Ca2Cu3SbO6 (No. 167)
functional: HSE06 with spin-orbit coupling
conduction-band density of states mass m_d* on the n-type side: 0.76 m_e
calculated minimum direct gap minus fundamental gap: 0.00 eV

Sc2TaOs3(010) slab (No. 65)
functional: DFT (r2SCAN)
surface formation energy: 2.38 J/m2